compound & case & theory & maximum retarding force on the recoiling AlBr fragment [eV/Å] & Δz of AlBr at F$_{max}$ [Å] & θ of ejected AlBr (from the normal, on clearing the surface) [degrees] & parallel kinetic energy E$_{∥}$ of AlBr on clearing the surface [eV] & rotation-vibration kinetic energy of the AlBr fragment as it breaks free of the surface [eV] & slab kinetic energy as AlBr clears the surface [eV] \\
\hline
initially clean Al(110) with 4.4 Br atoms added per nm² & recoil ejection of AlBr from the surface, kick along the outward normal to the group AlBr as a whole with ligands that it shared with its neighbours, which has 7 Al-Al and 1 Br-Al bonds to the surface and whose Al lies 2.40 Å below the highest atom, 0.90 nm² cell at 0 K, one trajectory after a recoil of 2.917 eV & r²SCAN molecular dynamics & 1.36 & 0.680 & 10 & 0.00 & 0.07 & 0.24 \\